Simulation summary

Calculations on VWC2 in P-6m2 with r²SCAN yield a magnetization M of 0.00 Bohr magnetons per atom.